fluorinated wurtzite ZnO(10-10), with 11.9 F per nm², band of the antisymmetric Zn-O stretch of O bonded to four Zn (8 modes per cell), 1.3 nm² surface cell by DFT-PBEsol (remark: not checked against measurements; rough, from few k-points) → infrared intensity (per cell, summed over both in-plane directions) 1200 km/mol